DFT results

* Ca3As2P in P-62m, No. 189: SevenNet-0 (machine-learned potential) (remark: without LO-TO splitting) highest zone-center phonon frequency 389 cm⁻¹